Calculated properties

Formula	Symmetry	Case	Theory	Remark	Result
quartz (silicon dioxide)	P3_221, no. 154	K at an interstitial site (K_i), charge +1, atom: O with 2 Si at 1.64 Å and 1 K at 2.58 Å, 2.6 Å from the defect	HSE06 ΔSCF on r2SCAN geometries	such values missed their lab check	ΔE_B(O 1s) relative to the perfect crystal 1.12 eV
clean C54-TiSi2(001)	-	O atom (bonded to C, and to Si and Ti of the surface) of intact adsorbed EtCOOH, θ = 0.64 nm⁻²	PBEsol ΔSCF on r2SCAN+rVV10 geometries	not checked against measurements; the thin slab distorts; the surface is metastable, as it has a lower form; a bond of the surface opens	core-level O 1s binding-energy shift (relative to O bonded to C in gaseous EtCOOH, after adding the adsorbate-free surface's work function) -2.09 eV
amorphous In-Ga-Zn oxide (In:Ga:Zn = 2:2:1)	-	hydroxyl's O at interstitial H (charge -1; with two electrons trapped on metals)	HSE06 ΔSCF on r2SCAN geometries	a learned potential made the glass; without the cell's charged background, about 0.2 eV higher per unit of positive charge; some sites may ionize in a larger cell; some sites aren't minima in HSE06; some sites include a lasting rearrangement of the glass; most sites are probably less stable than at charge +1	site-averaged O 1s CLS (32 sites, site BE minus mean O BE in the defect-free film) 0.98 eV; lowest O 1s core-level shift among 32 sites, relative to the mean O 1s binding energy of the defect-free film 0.01 eV; O 1s chemical shift with respect to the average O 1s binding energy in the defect-free film, highest of 32 sites 2.20 eV; mean O 1s binding energy of the 4 sites bound to 2 In minus that of all O atoms in the defect-free film 0.44 eV; O 1s core-level binding energy shift relative to the O average in the defect-free film, averaged over the 4 sites bonded to 2 In and 1 Ga 1.30 eV; O 1s core-level binding energy shift relative to the O average in the defect-free film, averaged over the 5 sites bonded to 2 In and 1 Zn 0.99 eV
amorphous indium gallium zinc oxide with an atomic ratio of In:Ga:Zn = 3:2:1	-	O atom (of a hydroxyl; neighbours Ga at 1.87 Å (which has 4 O), In at 2.07 Å (6 O); H at 1.019 Å; 1.02 Å from the defect) at interstitial H (charge +1; as a hydroxyl; nearest metals Ga at 2.4 Å, In at 2.6 Å, In at 2.9 Å, In at 2.9 Å and In at 3.1 Å)	HSE06 ΔSCF on r2SCAN geometries	a learned potential made the glass; includes a lasting rearrangement of the glass; without the cell's charged background, about 0.2 eV higher per unit of positive charge	ΔBE(O 1s) relative to the O mean in the defect-free film 1.51 eV
amorphous indium gallium zinc oxide with an atomic ratio of In:Ga:Zn = 1:1:4	-	O atom (neighbours In at 2.05 Å (which has 4 O), In at 2.25 Å (6 O), In at 2.27 Å (6 O), Zn at 2.28 Å (4 O); 1.96 Å from the defect) at an O vacancy (charge +2; the missing O was bonded to 1 In and 3 Zn; nearest metals Zn at 1.9 Å, Zn at 2.1 Å, In at 2.2 Å, Zn at 2.5 Å and Zn at 3.6 Å)	r2SCAN ΔSCF	not checked against measurements; a learned potential made the glass; without the cell's charged background, about 0.2 eV higher per unit of positive charge	ΔBE(O 1s) relative to the O mean in the defect-free film 0.38 eV
Si0.75Ge0.25(110)/SiO2 heterostructure with the Si0.75Ge0.25 epitaxially strained to Si	-	O atom (bonded to 2 Si at 1.64 Å with an angle of 149°; 2.5 Å from the defect's centre; 2.9 Å into the amorphous SiO2 from the interface) at an O vacancy (charge 0; 0.9 Å into the amorphous SiO2 from the interface) in a stack	PBEsol ΔSCF on HSE06 geometries	atoms' shifts narrowly missed their lab check; one small model of the interface	O 1s CLS vs. the same atom with the defect absent -0.27 eV; initial-state component of the O 1s CLS vs. the same atom in the defect-free cell 0.13 eV; final-state relaxation contribution to the O 1s BE shift vs. the same atom with no defect -0.40 eV
non-crystalline Al2O3 layer over a non-crystalline In3GaZn2O8 underlayer	-	O atom (bonded to 1 Al at 1.74 Å, 1 Zn at 2.04 Å and 1 In at 2.12 Å; 2.7 Å from the defect's centre; 0.7 Å into the amorphous In3GaZn2O8 from the interface) at an O vacancy (charge +2; 2.8 Å into the amorphous In3GaZn2O8 from the interface) in a stack	HSE06 ΔSCF	atoms' shifts narrowly missed their lab check; one small model of the interface; includes a wider rearrangement of the stack; atoms move off their sites	O 1s CLS vs. the same atom with the defect absent -0.20 eV
SiO2/Si(001) structure after nitridation	-	O atom (bonded to 2 Si at 1.61 to 1.62 Å with an angle of 158°; 3.3 Å from the defect's centre; 0.7 Å into the amorphous SiO2 from the interface) at an N dangling bond (backed by two Si) with O in place of the N (charge 0; 1.9 Å into the amorphous SiO2 from the interface) in a stack	HSE06 ΔSCF	atoms' shifts narrowly missed their lab check; one small model of the interface	ΔE_B(O 1s) referenced to the average line position inside the a-SiO2 layer without the defect -0.81 eV
amorphous ternary oxide containing indium and zinc in a mole ratio of 1 to 5	-	O atom (neighbours Zn at 1.97 Å (which has 4 O), Zn at 2.04 Å (4 O), Zn at 2.11 Å (4 O), In at 2.11 Å (5 O)), defect-free, melt-quenched sample 2	r2SCAN ΔSCF	not checked against measurements; a learned potential made the glass	ΔBE(O 1s) relative to the O mean in the defect-free film 0.56 eV
HfO2/SiO2 on Si(001) (model 2)	-	O atom (bonded to 2 Si at 1.61 Å with an angle of 131°; 2.9 Å into the amorphous SiO2 from the SiO2/HfO2 interface nearest the channel's lower face) in a stack	HSE06 ΔSCF	atoms' shifts narrowly missed their lab check; one small model of the interface	ΔBE(O 1s) vs. the interior mean of the a-SiO2 on the channel's top surface -0.62 eV
amorphous In2O3	-	O atom (neighbours In at 2.10 Å (which has 5 O), In at 2.25 Å (6 O), In at 2.25 Å (6 O), In at 2.30 Å (6 O)), defect-free, quenched sample 1	HSE06 ΔSCF on r2SCAN geometries	not checked against measurements; a learned potential made the glass	ΔBE(O 1s) relative to the O mean in the defect-free film -0.03 eV
bare α-Al2O3 (0001) substrate	-	O atom (bonded to C and Si, and to Al of the surface) of intact adsorbed Si(OEt)4, θ = 0.73 nm⁻²	PBEsol ΔSCF on r2SCAN+rVV10 geometries	not checked against measurements	shift in oxygen 1s binding energy from that of oxygen bonded to carbon and silicon in tetraethoxysilane vapour 1.32 eV